DFT results

Task: estimate the rev-vdW-DF2 result for the reaction C2* → 2 C* on Ni/Si-terminated NiSi(010) (axes b < a < c) (remark: not checked against measurements; the surface itself rearranges).
Answer: energy of reaction with all species adsorbed separately -0.07 eV

Task: estimate the rev-vdW-DF2//r2SCAN+rVV10 result for the reaction SiMe3(NMe2) → C5H14NSi* + H* (by C-H scission; SiMe3(NMe2) = (dimethylamino)trimethylsilane) on TiC (100), bare (surface cell area 1.21 nm²) (remark: not checked against measurements).
Answer: ΔE_rxn (separated reactants → adsorbed products) 0.01 eV

Task: estimate the r2SCAN+rVV10//rev-vdW-DF2 result for NH2NH* → NH2N* + H* on Rh(211) (remark: not checked against measurements; the slab's lower magnetic state isn't used).
Answer: energy of reaction with all species adsorbed separately 0.02 eV

Task: estimate the optB88-vdW//rev-vdW-DF2 result for cyclo[C(CHC)CHCHCHCH]* + O* → cyclo[C(CHC)CCHCHCH]* + OH* on Ir(111) (remark: not checked against measurements).
Answer: energy of reaction with all species adsorbed separately 0.86 eV